First-principles data

When the reaction RhCp(CO)2* → RhCp(CO)* + CO* on Rh(211) precovered with 11.2 H per nm² (1.78 nm² of surface per periodic cell) is calculated with r2SCAN+rVV10//rev-vdW-DF2 (remark: the same calculation in rev-vdW-DF2 missed its lab check on clean surfaces' barriers; an adsorbate's ring lies on the surface, and has nearly left its metal; the slab's lower magnetic state isn't used), the forward barrier Ea,fwd, referenced to the adsorbed reactant is 0.14 eV. We ran RPBE//rev-vdW-DF2 on the reaction Ru(hfac)2(CO)2* → Ru(hfac)(CO)2* + hfac* on Ru(0001) precovered with 15.7 Zn per nm² (1.59 nm² cell, hfac: hexafluoroacetylacetonate) (remark: DFT didn't follow the whole path; the reactant is unbound in this method, so this means little) and found that its forward barrier Ea,fwd, referenced to the adsorbed reactant is 1.99 eV. When BH2OC(CH3)(CHC(CH3)(O))* → BHOC(CH3)(CHC(CH3)(O))* + H* on Ir(111) is calculated with RPBE//rev-vdW-DF2 (remark: a lower, chelated state may have been missed; the barrier may be far too high, as the path may not begin at the reactant's lowest pose; an earlier saddle may be higher), the forward barrier Ea,fwd, referenced to the adsorbed reactant is 0.24 eV. When HCOOH* dissociation to COOH* + H* on C6H6/Mo(110) with 1.7 C6H6 species/nm² (1.75 nm² of surface per periodic cell) is calculated with rev-vdW-DF2 (remark: this method missed its lab check on clean surfaces' barriers; the barrier may be too high, as the path starts above the reactants' lowest state), the forward barrier Ea,fwd, referenced to the adsorbed reactant is 0.34 eV and the reverse Ea relative to isolated adsorbed products is 0.83 eV.